Crystal	Symmetry	Method	Volume [Å3/atom]
ScTiP2	R-3m	TM	16.7